Computed values

With LDA, we obtain for RhW(100) surface (Pmma) (d_slab = 13.2 Å) (remark: doubtful: it includes the strain energy of another functional's geometry) a specific surface energy of 2.9 J/m2.

Calculations on the (100) surface of CaGa4 (I4/mmm) (13.0 Å film) with r2SCAN yield a specific surface energy of 0.7 J/m2.